compound  symmetry  case  functional  Poisson's ratio ν$_{H}$ in the Hill approximation  polycrystalline P-wave velocity [km/s]  transverse sound velocity v$_{t}$ of the polycrystalline aggregate [km/s]  elastic Debye temperature θ$_{D}$ [K]
LiNbRhIn  F$\bar{4}$3m, cubic  same cell size and shape as LiNbRhAl  PBEsol  0.317  6.093  3.152  434.5
Cd$_{3}$SbCl$_{3}$  Pm$\bar{3}$m, cubic  same cell size and shape as Cd$_{3}$SbBr$_{3}$  r²SCAN  0.272  3.465  1.939  210.4